the gas-phase dissociative electron attachment e⁻ + GeMe3Cl → GeMe2Cl + CH3⁻ by PBE0-D3(BJ)//ωB97X-D3(BJ) (remark: not checked against measurements) -> thermochemical threshold energy at 0 K 3.39 eV
the gas-phase ion-pair formation e⁻ + V(iPr)Cl3 → V(iPr)Cl2⁺ + Cl⁻ + e⁻ by r²SCAN-D4//ωB97X-D3(BJ) (remark: not checked against measurements) -> thermochemical threshold energy at 0 K 7.82 eV
gas-phase dissociative ionization e⁻ + RuCpEt(CO) → RuCp(CO) + C2H5⁺ + 2 e⁻ by ωB97M-V//ωB97X-D3(BJ) (remark: not checked against measurements) -> thermochemical threshold energy at 0 K 10.95 eV
gas-phase dissociative electron attachment e⁻ + InMeI2 → InI2 + CH3⁻ by CCSD(T)//ωB97X-D3(BJ) (remark: not checked against measurements) -> thermochemical threshold energy at 0 K 2.47 eV
the gas-phase dissociative electron attachment e⁻ + Hf(SiH3)Cl3 → HfCl3⁻ + SiH3 by B2GP-PLYP-D3(BJ)//ωB97X-D3(BJ) (remark: not checked against measurements) -> thermochemical threshold energy at 0 K 1.38 eV
dissociative (e,2e) ionization of gas-phase CH₂(SiH₃)₂ to SiH₃⁺ and neutral CH₂SiH₃, parent molecule: 1,3-disilapropane by ωB97M-V//ωB97X-D3(BJ) (remark: not checked against measurements) -> thermochemical threshold energy at 0 K 11.75 eV
the gas-phase dissociative ionization e⁻ + GeMe2(SiH3) → GeMe2⁺ + SiH3 + 2 e⁻ by ωB97M-V//ωB97X-D3(BJ) (remark: not checked against measurements) -> thermochemical threshold energy at 0 K 9.71 eV
gas-phase electron–GeOF₂ collision process yielding the GeF₂⁺ fragment ion, a neutral O atom and 2 free electrons by CCSD(T)//ωB97X-D3(BJ) (remark: not checked against measurements) -> thermochemical threshold energy at 0 K 14.62 eV